- Rb2CdInBr5 (Cmc2_1): r2SCAN+rVV10 formation energy relative to the convex hull 75 meV/atom, cohesive energy per atom 2.80 eV atom⁻¹, ρ 4.17 g/cm3